Simulation summary

| crystal | space group | theory | remark | energy of mixing from Sr3V2O7 and Ca3V2O7 in the I4/mmm structure [meV/atom] |
|---|---|---|---|---|
| SrCa5V4O14 | Amm2, no. 38 | r²SCAN | doubtful: the cell and its end members may not have kept one structure | 9.010 |